formula & space group & system & theory & remark & result \\
\hline
Al & Fm-3m, no. 225 & substitutional-interstitial Mg-O pair (Mg on the Al site), separated by 4.39 Å, 1 host atom adjacent to both, 4 Al around O, 108-site supercell & RPBE on rescaled r2SCAN geometries & not checked against measurements; takes r2SCAN's k-mesh correction, which is too large for this functional; may not be converged with the k-mesh & binding energy (positive if they attract) 0.038 eV \\
CCCHCHCC(ads) → CCHCHCC(ads) + C(ads) on Mo(110) & - & - & rev-vdW-DF2 & - & C-C distance in the transition state (breaking bond) 2.17 Å; magnitude of the transition state's imaginary frequency (rigid slab) 313 cm-1; net Bader charge on the adsorbate in the transition state -2.87 e; zero-point correction to the forward barrier -0.06 eV \\
GaInZnO$_4$ & R3m, no. 160 & substitutional As impurity at the Zn site (AsZn), ordered cell, defect charge +3 & HSE & its small supercell probably lowers the symmetry & on-site force constant of As (softest direction) 40.4 eV/Å²; on-site force constant of As (intermediate direction) 50.8 eV/Å²; on-site force constant of As (stiffest direction) 51.0 eV/Å² \\
AlH(CH$_3$)* on Al/Ni-terminated NiAl(110) precovered with 12.8 Al*/nm² & - & slab area 0.94 × 10⁻¹⁴ cm² per cell & r2SCAN+rVV10//rev-vdW-DF2 & the same calculation in rev-vdW-DF2 missed its lab check on clean surfaces; an adsorbed state may be short-lived & formation energy (against Al(s) and CH4(g)) 0.26 eV; change in adsorption energy from the clean surface (positive if weaker) 0.93 eV \\
F⁻-induced Si–N bond scission in Si(NHSiH$_3$)$_2$(OH)-NHSiH$_3$ (a cluster representing silicon nitride) in water & - & 3 extra explicit H2O, [etchant] = 1 M, associative pathway & B3LYP-D4/C-PCM & this method missed its lab check; ωB97M-V's Si-N barriers are far below those from measured etch rates & Gibbs energy rise at 25 °C (between the two points that set ωB97M-V's barrier) 83.7 kJ/mol \\
amorphous In-Ga-Zn oxide (In:Ga:Zn = 4:2:3) & - & O atom (bonded to 3 In at 2.06 to 2.25 Å), defect-free, quenched sample 5 & r²SCAN & such values missed their lab check; a learned potential made the glass & quadrupole coupling C_Q of ¹⁷O -3.19 MHz; field-gradient asymmetry η 0.85 \\
SiH$_3$SiH$_2$(ads) → SiH$_3$(ads) + SiH$_2$(ads) on mixed-terminated (Co/Si) CoSi$_2$(110) & - & - & harmonic transition-state theory on rev-vdW-DF2 & this method missed its lab check on barriers; the barrier may be far too high, as the path may not begin at the reactant's lowest pose; an earlier saddle may be higher & log10 of the backward rate constant in s⁻¹ (300 °C, per site at unit coverages) 7.7 \\
a-SiO$_2$ with a surface OH coverage of 4.1 per nm² & - & SiH3Cl adsorbed, lateral cell area 1.45 nm², under 10 Pa of gas & transition-state theory on r2SCAN+rVV10 & not checked against measurements; one patch of a glass that a learned potential made; the slab has a lower form & log10 of the equilibrium fractional coverage by the intact molecule, ignoring reactions (250 °C) -6.6 \\
substitutional Sn on Mo sites at the (112)[1-10] symmetric tilt grain boundary of C11b-MoSi$_2$ & - & areal solute density 1/0.82 nm⁻² & RPBE & not checked against measurements & segregation energy from a substitutional site in bulk MoSi2 (negative if bound) (most stable site) -2.70 eV \\
[Hf(C$_2$H$_4$NO$_2$)(OH)$_3$(H$_2$O)$_2$] in aqueous solution & - & distorted pentagonal bipyramidal, singlet, ligand bound by 1 O on N and 1 carbonyl O, protonated at amide N; ligand, in any protonation state: acetohydroxamate & B3LYP-D4/C-PCM with no outer waters & - & O-H bond length of the most positive H 0.971 Å; zero-point energy 403.6 kJ/mol; coordination number of Hf 7 \\
bare Mo(110) versus amorphous SiO2 with 4.1 OH per nm² & - & initial uptake of HfCl4 after the inhibitor ethanol (100 Pa; a full layer wherever it stays), precursor at 10 Pa & transition-state theory on rev-vdW-DF2//r2SCAN+rVV10 (no better than guessing on published processes) & this method missed its lab check on sticking probabilities; first steps on ideal surfaces, not a film's selectivity; one patch of a glass that a learned potential made; the slab has a lower form; this approach missed its lab check on selectivity; uptake on Mo(110) is rough & log10 of the uptake rate on Mo(110) over that on SiO2 (150 °C) -12.9; log10 of the uptake rate on Mo(110) over that on SiO2 (250 °C) -10.9; log10 of the uptake rate on Mo(110) over that on SiO2 (350 °C) -9.2 \\
YF$_3$ (010) & - & reaction Y* + 3 F* + Hhfac(g) → Y vacancy + YF2(hfac)(g) + HF(g) at a top Y atom (originally bonded to 8 F), periodic surface cell, 1.66 nm² in area & rev-vdW-DF2//r2SCAN+rVV10 & r2SCAN+rVV10 missed its lab check on which materials etch & overall reaction energy per atom removed 4.87 eV \\
hexafluorobutadiene adsorbed on θ-TaN(0001), with a full layer of NH in the places of the next N & - & coverage 1.12 × 10¹⁴ cm⁻², molecular state & r2SCAN+rVV10 & not checked against measurements; an idealized termination & adsorption energy (negative if bound) -0.51 eV \\
baddeleyite (ZrO$_2$) & - & K interstitial (K$_{i}$), chemical potentials referenced to the elemental phases & rev-vdW-DF2 with HSE06 band edges & a lower state may be missing; not checked against measurements & formation energy with Fermi level in mid gap 3.56 eV; most stable charge with Fermi level in mid gap 1 e \\
the reaction H2* + Cl* → HCl* + H* on Al-terminated θ-CuAl2(001) precovered with 9.6 Cl per nm² & - & 1.46 nm² cell & RPBE//rev-vdW-DF2 & the surface itself rearranges; an adsorbed state may be short-lived; the layer has a lower arrangement that the search missed; the barrier may be too high, as the path starts above the reactants' lowest state; may include a further rebuilding of the surface & activation barrier from the separately adsorbed reactants 1.74 eV \\
InPd$_5$Se & P4/mmm, no. 123 & r²SCAN geometry & r2SCAN + SOC & - & mean Fermi velocity 4.35 ×10⁵ m/s \\
bare Ta(110) & - & etch step HBr(g) → Br (on 3 Ta) + H (on 3 Ta) (HBr breaking its H-Br bond), 1.23 nm² cell & r2SCAN+rVV10 & not checked against measurements & reaction energy (from the separated reactants to the product) -4.01 eV \\
β-Si$_3$N$_4$(0001) with 6.0 NH$_2$/nm² and 6.0 NH/nm² & - & loss peak (mostly the N-H stretch of weakly hydrogen-bonded NH bonded to two Si) in the infrared difference spectrum (after less before, reacting groups only, field normal to the surface, 20 cm-1 line width) of the step N-H* + SiMe3Cl → N-SiMe2Cl* + CH4, computational cell 1.5 nm² in area & r2SCAN+rVV10 & not checked against measurements; the product may have lower forms & infrared intensity lost (per cell, as that of one line of the same height) 11 km/mol \\
bare W(110) & - & MoO2Cl2 adsorbed on a full inhibitor layer of acetic acid (bound by AcOH → C2H3O2* + ½ H2; 7.4 per nm²), 1.48 nm² cell, gas at 10 Pa & transition-state theory on r2SCAN+rVV10 & not checked against measurements; the adsorbed precursor is ionized, so this holds only at about one per cell; with estimated vibrations & log10 of the equilibrium fractional coverage by the intact molecule, ignoring reactions (400 °C) -7.2 \\
rutile TiO2 with 2 Al for Ti and 1 O vacancy in 8 formula units & - & lowest arrangement found, (101) film strained 50% of the way to the lattice of RuO2, space group P1, the ideal rutile cell's axes & r2SCAN+rVV10 & this method missed its lab check; r2SCAN+rVV10 missed a lab check of how strain shifts anatase's soft mode; undoped rutile TiO2 comes out much too soft & soft-mode frequency along a 276 cm-1; soft-mode frequency along b 276 cm-1; soft-mode frequency along c 130 cm-1; soft-mode share of the ionic permittivity along a 0.16; soft-mode share of the ionic permittivity along b 0.15; soft-mode share of the ionic permittivity along c 0.20 \\
erbium-doped zinc blende AlN, 41.7 at.% on the cation sublattice & - & zero external stress, random alloy modelled by one Al$_{28}$Er$_{20}$N$_{48}$ SQS & r2SCAN+rVV10 & not checked against measurements & lattice constant a 4.701 Å \\
CsCl-type RuAl(110) / about 10 Å of melt-quenched Ta2N / CsCl-type RuAl(110) junction & - & energetically most favorable of 3 small supercell samples, bottom-to-top layer order, in-plane alignment with close-packed rows parallel & LAK + Landauer transport & the same calculation in r2SCAN missed its lab check on sharp joins of pure metals; a learned potential made the glass; the film has at least partly crystallized & specific resistance 4.82 fΩ m²; mean electron reflection probability 86.7 %; Landauer conductance per area 0.1798 ×10¹⁵ S/m² \\
Si substituting for Ni at the coincidence interface of NiAl(110) with bcc Ta(110) & - & 1 solute per 0.70 nm², 2:3 surface unit cell match, twist angle 0°, Ta strain 0.1% and 0.1% & GGA-PBEsol & not checked against measurements; an idealized interface, with no sites tried inside the Ta; a lower, rearranged form isn't counted; the solute relaxes over 1 Å off that site & segregation energy from a substitutional site in bulk NiAl (negative if bound) (most stable site) -1.22 eV \\
amorphous indium gallium zinc oxide with an atomic ratio of In:Ga:Zn = 3:1:1 & - & O atom (neighbours Ga at 1.87 Å (which has 5 O), In at 2.18 Å (5 O), In at 2.25 Å (6 O), In at 2.30 Å (5 O)), defect-free, melt-quenched sample 3, broadened by 1 eV, energy scale aligned to the experimental peak of ZnO & r2SCAN with a full core hole & such values missed their lab check; a learned potential made the glass & onset of the O K-edge absorption (where the cross-section reaches 0.25 Mb) 532.10 eV; centroid of the O K-edge absorption (over 528 to 548 eV) 538.38 eV; peak energy of the O K-edge absorption (1st of 3 peaks) 535.5 eV; peak energy of the O K-edge absorption (2nd of 3 peaks) 538.5 eV; peak energy of the O K-edge absorption (3rd of 3 peaks) 547.2 eV \\